## Mg4Zn3CdSe8 in C2
HSE06 hybrid DFT results
electron effective mass: 0.17 mₑ

## ordered In0.5Ga0.5As in No. 227
DFT-LDA results
average DOS within approximately ±0.4 eV of the Fermi level: 0.546 states/eV per atom